Simulation summary

BLYP gives hexagonal BaAg2Sn3 [#191] a ΔE_f of -0.22 eV/atom.
PET-OMAD-S (machine-learned potential) predicts that orthorhombic Mg3S2Se [#71] has a ΔE_f of -1.41 eV/atom.
r²SCAN+D3(BJ) gives orthorhombic SbN2F5 [#71] a ΔE_f of -1.80 eV/atom.
rev-vdW-DF2 gives tetragonal PdPt2Al3 [#123] a ΔE_f of -0.91 eV/atom.
r²SCAN+D3(BJ) gives Ba2GaO3Br [P4/nmm] a ΔE_f of -2.65 eV/atom.
SevenNet-0+D3(BJ) (machine-learned potential) gives rhombohedral LiAu2BiCl6 [#148] a ΔE_f of -0.86 eV/atom.
SOGGA predicts that tetragonal NbMoAl6 [#123] has a ΔE_f of -0.34 eV/atom.
HSE06 gives trigonal CGe6Si [#156] (remark: doubtful: it includes the strain energy of another functional's geometry) a ΔE_f of 0.34 eV/atom.
PBEsol predicts that MgPtPd2 [P4/mmm] has a ΔE_f of -0.49 eV/atom.
LDA gives monoclinic SnMoSe4 [#8] a ΔE_f of -0.29 eV/atom.
LDA gives rhombohedral ZrSi5N8 [#166] a ΔE_f of -1.27 eV/atom.
SCAN gives tetragonal PbSnS2 [#123] a ΔE_f of -0.51 eV/atom.